Computed values

transition-state theory on HSE06-D3(BJ)//r2SCAN+rVV10 run on single-silanol-terminated (101) surface of α-cristobalite SiO2 with a hydroxyl density of 4.9 nm⁻², etch step (*O)3SiCl + HF(g) + H2O(g) → (*O)3SiF + HCl(g) + H2O(g) (HF replacing Cl, with H2O as the proton's relay), cell area 1.63 nm² (remark: r2SCAN+rVV10 missed its lab check on barriers) finished: common logarithm of the rate coefficient in s⁻¹ for crossing the barrier from the adsorbed state at 25 °C = -7.8, common logarithm of the rate coefficient in s⁻¹ for crossing the barrier from the adsorbed state at 250 °C = 0.3, common logarithm of the rate coefficient in s⁻¹ for crossing the barrier from the adsorbed state at 600 °C = 4.6
transition-state theory on HSE06-D3(BJ)//r2SCAN+rVV10 run on Si0.5Ge0.5(100)-(2×1), with one H on each dimer atom, etch step (*Si)2(*SiH)Ge(OH) + H2O(g) + H2O(g) → (*Si)(*SiH)Ge(OH)2 + *SiH + H2O(g) (H2O breaking the Ge-Si back bond, with a second H2O as the proton's relay), at the Ge that starts bonded to O at 1.81, Si at 2.40, Si at 2.41 and Si at 2.46 Å, whose 2.41 Å bond breaks, 1.22 nm² cell (remark: r2SCAN+rVV10 missed its lab check on barriers; one random arrangement of the alloy) finished: common logarithm of the rate coefficient in s⁻¹ for crossing the barrier from the adsorbed state at 25 °C = -22.5, common logarithm of the rate coefficient in s⁻¹ for crossing the barrier from the adsorbed state at 250 °C = -8.0, common logarithm of the rate coefficient in s⁻¹ for crossing the barrier from the adsorbed state at 600 °C = -0.2
transition-state theory on HSE06-D3(BJ)//r2SCAN+rVV10 run on bare AlAs(110) surface, reaction Ga (adatom) + Al (top layer) → Ga (top layer) + Al (adatom) (an adatom's exchange into the top layer), 1.36 nm² supercell (remark: not checked against measurements) finished: log10(k/s⁻¹) at 400 °C = 1.5, log10(k/s⁻¹) at 550 °C = 3.6, log10(k/s⁻¹) at 700 °C = 5.0
transition-state theory on rev-vdW-DF2//r2SCAN+rVV10 run on clean Si(001)-2×1 whose outermost atomic layer is Sb, reaction N (adatom) + Sb (top layer) → N (top layer) + Sb (adatom) (an adatom's exchange into the top layer), 2.36 nm² supercell (remark: not checked against measurements) finished: log10[k(400 °C)/s⁻¹], starting from an intermediate = 8.8, log10[k(600 °C)/s⁻¹], starting from an intermediate = 9.6, log10[k(800 °C)/s⁻¹], starting from an intermediate = 10.2, log10[k(1000 °C)/s⁻¹], starting from an intermediate = 10.6
transition-state theory on rev-vdW-DF2//r2SCAN+rVV10 run on otherwise H-covered Si(110), reaction Si3H8(g) → Si3H7* + H* (dissociative adsorption) at two bonded surface atoms (bare Si and bare Si), 1.25 nm² cell (remark: r2SCAN+rVV10 missed its lab check on barriers) finished: common logarithm of the rate coefficient in s⁻¹ for reaction from the adsorbed state at T = 800 °C = 10.0, common logarithm of the rate coefficient in s⁻¹ for reaction from the adsorbed state at T = 1000 °C = 10.3
transition-state theory on RPBE//r2SCAN+rVV10 run on otherwise H-covered Si0.75Ge0.25(001)-2×1, strained to the lattice of Si (−1.0%), reaction Cl* + H* → HCl(g) (recombinative desorption) at the two atoms of one dimer (Si-Cl and Si-H), 2.36 nm² cell (remark: r2SCAN+rVV10 missed its lab check on barriers; one random arrangement of the alloy; the products lie above the transition state; the saddle may be that of another motion) finished: log10(k/s⁻¹) at 400 °C = -3.9, log10(k/s⁻¹) at 600 °C = 0.4, log10(k/s⁻¹) at 800 °C = 3.1, log10(k/s⁻¹) at 1000 °C = 5.0
transition-state theory on RPBE//r2SCAN+rVV10 run on β-Si3N4(0001) terminated with 6.0 NH2/nm² and 6.0 NH/nm², etch step (*N)2(*NH)Si(NH2) + HF(g) + NH3(g) → (*N)2SiF(NH2)···*NH2 + NH3(g) (HF adding across the Si-N back bond (to *NH), with NH3 as the proton's relay), 1.50 nm² supercell (remark: r2SCAN+rVV10 missed its lab check on barriers; a lower path may exist) finished: log10 of the unimolecular rate constant in s⁻¹ at 25 °C, adsorbed state to transition state = -17.8, log10 of the unimolecular rate constant in s⁻¹ at 250 °C, adsorbed state to transition state = -5.3, log10 of the unimolecular rate constant in s⁻¹ at 600 °C, adsorbed state to transition state = 1.3
transition-state theory on RPBE//r2SCAN+rVV10 run on Co(0001) with 1.2 Br/nm² on the terrace, etch step *CoBr + *Br → CoBr2(g) (the Co is an adatom, and takes Br from the terrace), 0.84 nm² supercell (remark: not checked against measurements; a higher saddle may lie on the way; the products lie above the transition state; the saddle may be that of another motion) finished: log10(k/s⁻¹) for barrier crossing at 25 °C = 10.4, log10(k/s⁻¹) for barrier crossing at 250 °C = 11.5, log10(k/s⁻¹) for barrier crossing at 600 °C = 12.0